Cu3In2AlO6 [C2/m] by MACE-MPA-0 (machine-learned potential) (remark: without LO-TO splitting) → top zone-centre optical mode 635 cm⁻¹